Computed values

Formula; Symmetry; Case; Functional; Average DOS within approximately ±0.2 eV of the Fermi level [states/eV per atom]; Mean magnitude of the group velocity on the Fermi surface [10⁵ m/s]
rhombohedral Cu1 Pt1 Sr2; R3m; on the lattice of Sr2NiCu; DFT (LDA); 0.730; 3.971